Calculated properties

6R-TaS2 in R3m, Ge substituting for S (site 3 of 4), 1 in 16; rVV10; density of states within about 0.4 eV of the Fermi energy: 0.542 states/eV per atom
Zr3Pt2PdZn3 in P31m, No. 157, neutral nitrogen interstitial (N_{i}), simulation box of 27 atoms; HISS; density of states within about 0.4 eV of the Fermi energy: 0.447 states/eV per atom
Sc2Cu3Al in P6_3/mmc, No. 194; BEEF-vdW; density of states within about 0.4 eV of the Fermi energy: 0.787 states/eV per atom
TiPdGe in P-62m, No. 189, lead on the palladium site (PbPd), site fraction 1/9; r²SCAN; density of states within about 0.4 eV of the Fermi energy: 0.673 states/eV per atom
Nb3CN2 in R32, No. 155; r²SCAN; density of states within about 0.4 eV of the Fermi energy: 0.352 states/eV per atom
Ti2InN MAX phase; AM05; density of states within about 0.4 eV of the Fermi energy: 0.535 states/eV per atom
PdPtGe in I-4m2, No. 119, cobalt on the platinum site (CoPt), dopant: Co, 25%; N12; density of states within about 0.4 eV of the Fermi energy: 0.394 states/eV per atom
PtCuZn3Sn2 in P6_3/mmc, No. 194, bismuth on the tin site (BiSn), site fraction 1/12; r²SCAN+SOC; density of states within about 0.4 eV of the Fermi energy: 0.252 states/eV per atom